DFT results

With DFT (PBEsol), we obtain for tetragonal TlInSeCl6 in I-4, No. 82 an average high-frequency dielectric constant of 5.131 and an orientationally averaged refractive index in the long-wavelength limit of 2.265.
With DFT (PBEsol), we obtain for tetragonal InAl2PAs2 in I-4m2, No. 119 (-1% [110] uniaxial strain) a volume per atom of 23.6 Å3/atom.